Calculated properties

r²SCAN predicts that PbMg5Se6 (C2/m) has a Mg-site bond length averaged over the 6 nearest neighbours of 2.780 Å.
r²SCAN gives Pb2MgSn3Se6 (C2/m) a Mg-site bond length averaged over the 6 nearest neighbours of 2.842 Å.
GGA-PBEsol predicts that MgV2O6 (C2/m) has a Mg-site bond length averaged over the 6 nearest neighbours of 2.128 Å.
r2SCAN+D3(BJ) gives MgThBr6 (C2/m) a Mg-site bond length averaged over the 6 nearest neighbours of 2.682 Å.
GGA-PBEsol gives Mg2Nb2O7 (C2/m) a Mg-site bond length averaged over the 6 nearest neighbours of 2.146 Å.